{"compound": "As7 Nd2 Ni12", "space_group": "P6̄", "method": "r2SCAN", "As 4p electron count per atom (filled states)": 3.8, "centre of gravity of the occupied As 4p states with respect to the Fermi energy [eV]": -4.87}
{"compound": "Ag2 Cs2 Po4 Zr1", "space_group": "C222", "method": "r2SCAN+rVV10", "Po 6p electron count per atom (filled states)": 4.7, "barycentre of the filled part of the Po 6p band referenced to the valence band edge Ev [eV]": -1.97}
{"compound": "Cu1 Pt9 Sb2", "space_group": "P4/mmm", "method": "r2SCAN", "Pt 5d electron count per atom (filled states)": 9.0, "centre of gravity of the occupied Pt 5d states with respect to the Fermi energy [eV]": -3.47, "Cu 3d electron count per atom (filled states)": 9.8, "centre of gravity of the occupied Cu 3d states with respect to the Fermi energy [eV]": -1.97, "Sb 5s electron count per atom (filled states)": 1.7, "centre of gravity of the occupied Sb 5s states with respect to the Fermi energy [eV]": -10.25}
{"compound": "Ba2Zn5Si3", "space_group": "P4mm", "method": "r2SCAN", "Ba 5p electron count per atom (filled states)": 6.0, "centre of gravity of the occupied Ba 5p states with respect to the Fermi energy [eV]": -13.27, "Zn 3d electron count per atom (filled states)": 10, "centre of gravity of the occupied Zn 3d states with respect to the Fermi energy [eV]": -7.37, "Si 3p electron count per atom (filled states)": 3.9, "centre of gravity of the occupied Si 3p states with respect to the Fermi energy [eV]": -2.59}
{"compound": "Al8 Au1 Rh2", "space_group": "C2/m", "method": "r2SCAN", "Rh 4d electron count per atom (filled states)": 8.5, "centre of gravity of the occupied Rh 4d states with respect to the Fermi energy [eV]": -3.26, "Au 5d electron count per atom (filled states)": 9.5, "centre of gravity of the occupied Au 5d states with respect to the Fermi energy [eV]": -6.04, "Al 3p electron count per atom (filled states)": 2.1, "centre of gravity of the occupied Al 3p states with respect to the Fermi energy [eV]": -4.16}
{"compound": "Al12 Mg16 Rh1", "space_group": "R3m", "method": "r2SCAN", "Rh 4d electron count per atom (filled states)": 8.7, "centre of gravity of the occupied Rh 4d states with respect to the Fermi energy [eV]": -2.57, "Al 3p electron count per atom (filled states)": 3.0, "centre of gravity of the occupied Al 3p states with respect to the Fermi energy [eV]": -3.27}
{"compound": "Ag1 Al1 O7 P2", "space_group": "P2₁/c", "method": "r2SCAN", "O 2p electron count per atom (filled states)": 5.1, "barycentre of the filled part of the O 2p band referenced to the valence band edge Ev [eV]": -3.89}
{"compound": "Bi1 Ge1 La4", "space_group": "C2/c", "method": "r2SCAN", "La 5d electron count per atom (filled states)": 2.2, "centre of gravity of the occupied La 5d states with respect to the Fermi energy [eV]": -1.46, "La 4f electron count per atom (filled states)": 0.1, "centre of gravity of the occupied La 4f states with respect to the Fermi energy [eV]": -1.19, "Ge 4s electron count per atom (filled states)": 1.4, "centre of gravity of the occupied Ge 4s states with respect to the Fermi energy [eV]": -8.06}
{"compound": "RbInCr2O8", "space_group": "C2/m", "method": "r2SCAN", "Rb 4p electron count per atom (filled states)": 6.0, "barycentre of the filled part of the Rb 4p band referenced to the valence band edge Ev [eV]": -7.87, "In 5s electron count per atom (filled states)": 0.5, "barycentre of the filled part of the In 5s band referenced to the valence band edge Ev [eV]": -5.30, "In 5p electron count per atom (filled states)": 0.6, "barycentre of the filled part of the In 5p band referenced to the valence band edge Ev [eV]": -3.72}
{"compound": "CrVO4-type indium(III) phosphate", "method": "r2SCAN", "O 2p electron count per atom (filled states)": 5.0, "barycentre of the filled part of the O 2p band referenced to the valence band edge Ev [eV]": -2.59}
{"compound": "Cr1 Ni3 Pt1", "space_group": "C2/m", "method": "r2SCAN", "Cr 3d electron count per atom (filled states)": 5.0, "centre of gravity of the occupied Cr 3d states with respect to the Fermi energy [eV]": -2.19, "Ni 3d electron count per atom (filled states)": 8.8, "centre of gravity of the occupied Ni 3d states with respect to the Fermi energy [eV]": -2.14, "Pt 5d electron count per atom (filled states)": 9.0, "centre of gravity of the occupied Pt 5d states with respect to the Fermi energy [eV]": -4.08}
{"compound": "C8H20N6O4S2", "space_group": "P-1", "method": "r2SCAN+rVV10", "C 2p electron count per atom (filled states)": 2.5, "barycentre of the filled part of the C 2p band referenced to the valence band edge Ev [eV]": -5.40, "H 1s electron count per atom (filled states)": 0.6, "barycentre of the filled part of the H 1s band referenced to the valence band edge Ev [eV]": -6.89, "O 2p electron count per atom (filled states)": 4.7, "barycentre of the filled part of the O 2p band referenced to the valence band edge Ev [eV]": -3.63}